Simulation summary

[SevenNet-0 (machine-learned potential)] Cs3O4F (space group I4/mmm, tetragonal): wavenumber of the lowest-lying optical phonon at the Brillouin zone centre (negative if imaginary) = -41.43 cm^-1
[r²SCAN+rVV10] cesium copper nickel chloride Cs2CuNiCl6 (space group P-3m1, trigonal), constrained to the Rb2CuNiCl6 lattice: DOS within ~0.2 eV of EF = 0.488 states/eV per atom, spin polarization P close to the Fermi level = -99.99 %, largest atomic spin magnetic moment = 1.574 μB
[r²SCAN] copper indium germanide Cu9In2Ge (space group I4/mmm, tetragonal), ordered I4/mmm structure with 56% unlike-atom pairs: heat of formation = 0.03 eV atom⁻¹
[MACE-MPA-0 (machine-learned potential)] intermetallic Mn6GaSn (space group P4/mmm, tetragonal) (remark: not the ground state): bulk modulus K = 97 GPa